{"compound": "Ba3SiN3", "space_group": "R-3, rhombohedral", "method": "PBEsol+D3(BJ)", "computed band gap [eV]": 0.00}